Crystal, Symmetry, Case, Functional, Ionization energy [eV]
magnesium tantalum niobium oxide (MgTaNbO6), "P-421m, no. 113", "(100) face, 4.7 Å film", HSE06@PBE, 9.2